Calculated properties

Crystal	Space group	Theory	Remark	ΔE_f [eV per atom]
Re3S3Se2Te	Cm	rev-vdW-DF2	-	-0.25
Bi1 Cs2 I6 In1	R-3, #148	LDA	doubtful: it includes the strain energy of another functional's geometry	-1.22
Br1 Cl1 I2 Zr2	P1, #1	LDA	doubtful: it includes the strain energy of another functional's geometry	-1.54
Ge1 Li2 Ra1 Se4	I-42m, #121	MS0	doubtful: it includes the strain energy of another functional's geometry	-1.24
Ag3 Co3 Ni2	Cmmm, #65	PBEsol	-	0.38
N1 Ni2 Ti6	C2/m, #12	PBEsol	-	-0.68
Bi1 Se6 Sn5	C2/m, #12	r2SCAN+SOC	doubtful: it includes the strain energy of another functional's geometry	-0.34
Ag4 Ge8 Hf3 Nb1	I4mm, #107	PBEsol	-	-0.34